With r2SCAN+rVV10, we obtain for PbHo5Te4 in I4/m (remark: 4f moments left out) a magnetization M of 0.00 μB per atom.
With HSE06, we obtain for BaCa2(AsO4)2 in R-3m, no. 166 a magnetization M of 0.00 μB per atom.
Calculations on Ge2Te3 in R-3, no. 148 with HSE06 yield a magnetization M of 0.00 μB per atom.
With r2SCAN, we obtain for Y2ZnO2 in I4/mmm, no. 139 a magnetization M of 0.00 μB per atom.
With r2SCAN+rVV10, we obtain for CsDyZnTe3 in Cmcm, no. 63 (remark: 4f moments left out) a magnetization M of 0.00 μB per atom.
With r2SCAN, we obtain for Li2TeO4 in P4_122, no. 91 a magnetization M of 0.00 μB per atom.
With r2SCAN, we obtain for Ca6RuO8 in Fm-3m, no. 225 a magnetization M of 0.00 μB per atom.
With r2SCAN, we obtain for CdBeGe2N4 in I-4 a magnetization M of 0.00 μB per atom.
With r2SCAN, we obtain for Li4SrAl in Cmcm a magnetization M of 0.00 μB per atom.
Calculations on NdNi2Si2 in I4/mmm, no. 139 with r2SCAN+rVV10 (remark: 4f moments left out) yield a magnetization M of 0.00 μB per atom.
With r2SCAN+rVV10, we obtain for In2Se3 in P-3m1, no. 164 a magnetization M of 0.00 μB per atom.
With r2SCAN, we obtain for La3GdO in Pm-3m a magnetization M of 0.00 μB per atom.
With r2SCANh, we obtain for In2Si2O7 in C2/m, no. 12 a magnetization M of 0.00 μB per atom.
With PBE0, we obtain for CsPbLaF6 in I4mm a magnetization M of 0.00 μB per atom.
Calculations on SrIr4B4 in P4_2/n, no. 86 with r2SCAN yield a magnetization M of 0.00 μB per atom.
With r2SCAN, we obtain for DyGa in Cmcm (remark: 4f moments left out) a magnetization M of 0.12 μB per atom.
Calculations on Sc4As3S in Cmmm, no. 65 with r2SCAN yield a magnetization M of 0.00 μB per atom.
With r2SCAN0, we obtain for Ca3CdO4 in Cmmm, no. 65 a magnetization M of 0.00 μB per atom.
Calculations on HgCr2O4 in Fd-3m with r2SCAN+U yield a magnetization M of 0.86 μB per atom.
Calculations on Sr2GaTaO6 in P4/mcc, no. 124 with r2SCAN yield a magnetization M of 0.00 μB per atom.
Calculations on Nd2Cu2Hg in P4/mbm, no. 127 with r2SCAN (remark: 4f moments left out) yield a magnetization M of 0.00 μB per atom.
Calculations on SrCa2CdO4 in Cmmm, no. 65 with r2SCAN yield a magnetization M of 0.00 μB per atom.
With r2SCAN, we obtain for LiPaPd6 in P4/mmm a magnetization M of 0.00 μB per atom.
Calculations on Lu2Ge2O7 in C2/m, no. 12 with HSE06 yield a magnetization M of 0.00 μB per atom.
With r2SCAN, we obtain for PrP5 in P2_1/m, no. 11 (remark: 4f moments left out) a magnetization M of 0.00 μB per atom.
With vdW-DF-cx, we obtain for Li4Pd3 in R-3m, no. 166 a magnetization M of 0.00 μB per atom.
With r2SCAN, we obtain for Ti4CoBi2 in I4/mcm, no. 140 (remark: the magnetic order is undecided) a magnetization M of 0.00 μB per atom.
Calculations on Mg2CdTe3 in Cc, no. 9 with r2SCAN yield a magnetization M of 0.00 μB per atom.
Calculations on Sr2La2O5 in Cmce, no. 64 with r2SCAN yield a magnetization M of 0.00 μB per atom.
Calculations on paralaurionite (Pb(OH)Cl) with r2SCAN+rVV10 yield a magnetization M of 0.00 μB per atom.
Calculations on Cu2ZnSiSe3S in P1, no. 1 with r2SCAN+rVV10 yield a magnetization M of 0.00 μB per atom.
Calculations on La10MgTi7O30 in P3, no. 143 with HSE06 yield a magnetization M of 0.00 μB per atom.